DFT results

monoclinic InGaZnO₄ in No. 10, N in an interstitial position (Nᵢ), Ga and Zn ordered in rows, charge 0, spin 1/2, about Cs symmetry, nucleus: In with 6 O at 2.11 to 2.26 Å, 2.93 Å from the atom with the most spin, mean of 2 alike; hybrid DFT (HSE06) (remark: the isotropic part lacks core polarization); A(¹¹⁵In) principal value (smallest in magnitude) 118 MHz; intermediate-magnitude principal value of the ¹¹⁵In hyperfine tensor 120 MHz; A(¹¹⁵In) principal value (largest in magnitude) 143 MHz